DFT results

Calculations on the point defect v<sub>Sc</sub><sup>0</sup> in tetragonal Y<sub>2</sub>ScCu<sub>3</sub> (#123) (pure-element reservoirs, 24-atom supercell) with OFR2 (remark: doubtful: it includes the strain energy of another functional's geometry) yield an energy of formation of 2.59 eV.
Calculations on the point defect Ag<sub>Au</sub><sup>0</sup> (site 4 of 5) in tetragonal PdAu<sub>12</sub>Ag<sub>3</sub> (#123) (pure-element reservoirs, 32-atom supercell) with DFT-HSE06 (remark: doubtful: it includes the strain energy of another functional's geometry) yield an energy of formation of -0.10 eV.